DFT-r2SCAN predicts that Mo2Ni5Ir2 (P-1, #2) has a real part ε1 of the complex permittivity for 633 nm light of -1.2 and an imaginary part of the dielectric function at 633 nm of 39.

DFT-r2SCAN predicts that ScHf2Ti3 (P-62m, #189) has a real part ε1 of the complex permittivity for 633 nm light of 1.7 and an imaginary part of the dielectric function at 633 nm of 32.

r2SCAN+rVV10 predicts that Sr2AuAs2 (C2/m, #12) has a real part ε1 of the complex permittivity for 633 nm light of 11 and an imaginary part of the dielectric function at 633 nm of 12.

DFT-r2SCAN predicts that TiAuZn (P-6m2, #187) has a real part ε1 of the complex permittivity for 633 nm light of -2.5 and an imaginary part of the dielectric function at 633 nm of 22.